* Al displaced from its lattice site in GaAs at +1% strain: PBEsol energy of the Frenkel pair 4.01 eV
* Cd displaced from its lattice site in GaP at −2% strain: PBEsol energy of the Frenkel pair 4.33 eV, pair's relaxation volume -8.76 Å³